formula & functional & remark & highest zone-center phonon frequency [cm⁻¹] \\
\hline
stannite Cu2ZnGeTe4 & MACE-MPA-0 (machine-learned potential) & without LO-TO splitting & 199 \\